Computed values

Q: What does DFT-HSE06 give for Rb3CrO8 [I-42m]?
A: The calculated band gap is 3.96 eV.

Task: estimate the HSE06+D3(BJ) result for Ta2Mo2S7Te [P3m1] (+0.5% uniaxial strain along [1-100]).
Answer: calculated band gap 0.00 eV

Task: estimate the TM result for MgSc2Fe [P4/mmm] (+1% biaxial strain in the (001) plane).
Answer: calculated band gap 0.00 eV

Q: What does HISS+SOC give for Ag2In5 [C2/m]?
A: The calculated band gap is 0.00 eV.

Q: What does DFT-HSE06 give for Sr4AuAg3 [Pmm2]?
A: The calculated band gap is 0.00 eV.

Q: What does DFT-HSE06 give for Na2AuGaF6 [C2/m] (-1% biaxial strain in the (100) plane)?
A: The calculated band gap is 4.49 eV.

Q: What does DFT-r2SCAN give for perovskite KMgF3?
A: The calculated band gap is 8.34 eV.

Task: estimate the DFT-HSE06 result for ScMnBr5 [C2/c].
Answer: calculated band gap 3.90 eV